When tetragonal ThGeO4 (I41/a, tetragonal) (temp. 600 K) is calculated with r²SCAN, the upper cut-off frequency enclosing 50% of the integrated spectral thermal conductivity κ(ω) for 100 nm grains is 71 1/cm and the upper cut-off frequency enclosing 90% of the integrated spectral thermal conductivity κ(ω) for 100 nm grains is 336 1/cm.
We ran r2SCAN+rVV10 on Sn2Te5 (C2/m) (at 300 K) and found that its κ_lat (a axis) is 0.58 W/m·K, its b-direction phonon thermal conductivity kph is 1.7 W/m·K and its κL,c is 0.59 W/m·K.